Calculated properties

1. trimethylsilylated α-cristobalite SiO2(101) (2.4 OSiMe3/nm², 2.4 OH/nm²), C atom (in a molecule with no bond to the surface; bonded to H, 2 C and Hf; one of 5 alike) of intact adsorbed HfCp(NMe2)3, adsorption density 0.61 nm⁻²: PBEsol ΔSCF on r2SCAN+rVV10 geometries (remark: its lab check passed, but had no case like this; one of several forms of this termination) core-level C 1s binding energy (from the vacuum level of the adsorbate-free surface, calibrated to one measured line) 289.22 eV
2. hydroxylated (001) face of monoclinic-phase HfO2 bearing 7.6 bridging OH groups per square nanometer, C atom (bonded to 2 O and C) of intact adsorbed acetic acid, adsorption density 0.95 nm⁻²: HSE06 ΔSCF on r2SCAN+rVV10 geometries (remark: its lab check passed, but had no case like this; at best metastable, as a reacted form is lower; less sure, as electrons probably drifted into a level that the hole pulls down) core-level C 1s binding energy (from the vacuum level of the adsorbate-free surface, calibrated to one measured line) 294.95 eV
3. hydroxylated (-111) face of monoclinic-phase ZrO2 bearing 4.5 bridging OH groups per square nanometer, C atom (bonded to 3 H and N; the lower in binding energy of 2 such) of intact adsorbed 1,3-dimethylimidazol-2-ylidene, adsorption density 0.75 nm⁻²: PBEsol ΔSCF on r2SCAN+rVV10 geometries (remark: its lab check passed, but had no case like this; a bond of the surface opens) core-level C 1s binding energy (from the vacuum level of the adsorbate-free surface, calibrated to one measured line) 290.85 eV